SnS-type monolayer of GeS at the transition state of uniform polarization reversal, doped by two symmetric gates, carriers at 300 K, atoms held fixed by DFT (PBEsol) (remark: not checked against measurements) -> electronic free energy relative to its polar form with 10×10¹³ holes per cm² 72.42 meV per 4-atom cell, electronic free energy relative to its polar form with 3×10¹³ holes per cm² 85.66 meV per 4-atom cell, electronic free energy relative to its polar form with 1×10¹³ holes per cm² 89.39 meV per 4-atom cell, electronic free energy relative to its polar form with no carriers 92.12 meV per 4-atom cell, electronic free energy relative to its polar form with 1×10¹³ electrons per cm² 86.22 meV per 4-atom cell, electronic free energy relative to its polar form with 3×10¹³ electrons per cm² 74.71 meV per 4-atom cell